Task: estimate the r²SCAN result for a (010)-oriented surface of orthorhombic ZnMgO2 (Pmc21, No. 26) (5.6-Å-thick slab).
Answer: average nearest-neighbour interatomic distance 1.886 Å, film thickness (nucleus to nucleus) 3.732 Å and shortest nearest-neighbor distance 1.876 Å

Task: estimate the r²SCAN result for a (10-10)-oriented surface of hexagonal Ga6Au3Sr2 (P-62m, No. 189) (20.3-Å-thick slab).
Answer: average nearest-neighbour interatomic distance 2.688 Å, film thickness (nucleus to nucleus) 18.36 Å and shortest nearest-neighbor distance 2.487 Å

Q: What does r²SCAN give for a (110)-oriented surface of tetragonal La2Mg (P4/mmm, No. 123) (7.9-Å-thick slab)?
A: The average nearest-neighbour interatomic distance is 3.373 Å, the film thickness (nucleus to nucleus) is 5.549 Å and the shortest nearest-neighbor distance is 3.310 Å.

Task: estimate the r²SCAN result for a (0001)-oriented surface of trigonal AgPt8 (P-31m, No. 162) (20.4-Å-thick slab).
Answer: average nearest-neighbour interatomic distance 2.776 Å, film thickness (nucleus to nucleus) 18.25 Å and shortest nearest-neighbor distance 2.764 Å

Task: estimate the r²SCAN result for a (010)-oriented surface of orthorhombic Sn2GaAu2 (Cmc21, No. 36) (6.5-Å-thick slab).
Answer: average nearest-neighbour interatomic distance 2.710 Å, film thickness (nucleus to nucleus) 4.960 Å and shortest nearest-neighbor distance 2.600 Å

Q: What does HSE give for a (11-20)-oriented surface of trigonal SrGeTeO6 (P312, No. 149) (5.1-Å-thick slab)?
A: The average nearest-neighbour interatomic distance is 1.867 Å, the film thickness (nucleus to nucleus) is 4.315 Å and the shortest nearest-neighbor distance is 1.680 Å.

Q: What does r²SCAN give for a (100)-oriented surface of tetragonal NbZrHf2N4 (I-4m2, No. 119) (4.5-Å-thick slab)?
A: The average nearest-neighbour interatomic distance is 2.184 Å, the film thickness (nucleus to nucleus) is 2.742 Å and the shortest nearest-neighbor distance is 2.128 Å.

Q: What does r²SCAN give for a (001)-oriented surface of triclinic InCu4Pd7 (P-1, No. 2) (6.6-Å-thick slab)?
A: The average nearest-neighbour interatomic distance is 2.643 Å, the film thickness (nucleus to nucleus) is 4.581 Å and the shortest nearest-neighbor distance is 2.626 Å.